compound	space group	functional	result
Zn2Ge2P3As	C2	r2SCAN meta-GGA	unit-cell edge length a 12.14 Å; cell length b 5.492 Å; length of lattice vector c 5.512 Å; ρ 4.491 g/cm³; nearest-neighbor distance averaged over all atoms 2.352 Å; conventional unit cell angle β 116.8 degrees
AlPN2	P-4m2	DFT (PBEsol)	ρ 3.355 g/cm³; nearest-neighbor distance averaged over all atoms 1.899 Å; unit-cell edge length a 3.360 Å; length of lattice vector c 7.537 Å; P-site bond length averaged over the 4 nearest neighbours 1.888 Å